[DFT-r2SCAN] hafnium titanium carbide (HfTiC₂) in R3̄m, rhombohedral, interstitial N (Nᵢ): change of the cell's net moment with one N atom added = 0.00 μB
[BEEF-vdW] intermetallic Ti₆Ni₇Ga₁₆ in Fm3̄m, cubic, interstitial N (Nᵢ): change of the cell's net moment with one N atom added = 0.00 μB
[DFT-r2SCAN] γ-Ta₂Ba₄O₉ in P6₃/m, hexagonal, interstitial N (Nᵢ): change of the cell's net moment with one N atom added = 1 μB
[DFT-r2SCAN] SiO₂ in I4̄2d, tetragonal, interstitial N (Nᵢ): change of the cell's net moment with one N atom added = 1 μB